According to r2SCAN, from the Fermi surface, Sr3ReN4 (Fmm2) has a mean plasma frequency of 2.57 eV.